formula	symmetry	case	theory	remark	result
TiNbVIr	F-43m	(110) surface, 13.1 Å film	SOGGA	-	density of states within about 0.2 eV of the Fermi level 0.880 states/eV per atom
ZrTi₃N₄H₄	I4mm	-	r2SCAN	-	reflectance at 589 nm 34.90 %; refractive index at 589 nm 3.802; extinction coefficient at 589 nm 0.549; refractive index at 193 nm 2.229; extinction coefficient at 193 nm 1.785
SrGeTeO₆	P312	(112̄0) surface plane, thickness t = 10.2 Å	PBEsol	-	surface energy 1.18 J/m²
MgSnGeO₃	Cm	-	SCAN	-	mean electron effective mass 0.57 electron masses
Sc₃As₂Te	P6₃/mmc	Br on the Te site (BrTe), site fraction 1/8	r2SCAN	-	density of states within about 0.4 eV of the Fermi level 0.319 states/eV per atom
Ti2MoSb	P4/mmm	(110) surface, 7.2 Å film	PET-OMat-S (machine-learned potential)	-	surface energy 1.24 J/m²
Ti₁₀PtSb₅	I422	neutral missing Ti atom (VTi) (6-fold site), 32-atom supercell	OFR2	-	density of states within about 0.4 eV of the Fermi level 0.977 states/eV per atom
CuNb₂Se₆	-	Sb on the Se site (SbSe) (site 2 of 3) in a sheet, site fraction 1/18	r²SCAN+rVV10	doubtful	work function 5.31 eV